trigonal In3BN3P (P3m1, No. 156), -1% (11-20) biaxial strain | DFT (PBEsol) (remark: without LO-TO splitting) | highest optical phonon frequency at Γ 922 cm^-1
Ag2HgGeTe4 (I-42m), +0.5% biaxial strain in the (100) plane | rev-vdW-DF2 | E(ε) − E(0) 0.099 meV atom⁻¹ | avg. in-plane stress (+ = tension) 0.150 GPa